Calculated properties

Compound & Symmetry & Case & Method & Remark & Hole effective mass m$_{h}$* harmonically averaged over directions [m_e] \\
\hline
trigonal Sr$_{3}$MgNb$_{2}$O$_{9}$ & P$\bar{3}$m1, #164 & ε_[11$\bar{2}$0] = +0.5%, uniaxial & RPBE & doubtful & 1.303 \\
cubic perovskite CaSnO3 & Pm-3m & - & GGA-PBE & doubtful & 1.035 \\
orthorhombic BiScO$_{3}$ & Pnma, #62 & +3% axial strain along [100] at fixed cross-section & GGA-PBEsol & doubtful & 1.062 \\
ordered Cd$_{0.5}$Zn$_{0.5}$Br$_{2}$ & - & 2D sheet & GGA-PBE & doubtful & 0.973 \\
Sr2TiSnO6 & I4/m & +2.4% biaxial strain in the (001) plane & GGA-PBE & doubtful & 1.641 \\
AlB7As8 & P-6m2 & - & rev-vdW-DF2 & - & 0.387 \\
rhombohedral ordered Sc$_{0.8}$In$_{0.2}$N & R$\bar{3}$m, #166 & - & optB86b-vdW & - & 0.397 \\
orthorhombic MgAl$_{2}$HfO$_{6}$ & Imm2, #44 & - & GGA-PBE & - & 1.321 \\